First-principles data

Q: What does r²SCAN give for interfacial Cu replacing Ni in the CSL-matched interface of bcc Ta(110) with NiAl(110) (lowest-energy site, 1 solute atom per 0.70 nm², 2:3 coincidence of surface unit cells, 0° in-plane rotation, Ta strained by 0.1% and 0.1%) (remark: an idealized interface, with no sites tried inside the Ta)?
A: The closest Cu-Al separation at the solute atom is 2.45 Å, the closest Cu-Ta separation at the solute atom is 2.70 Å, the closest Cu-Ni separation at the solute atom is 2.87 Å, the net Bader charge of the Cu solute is -1.45 e and the Cu solute Voronoi volume is 13.0 Å3.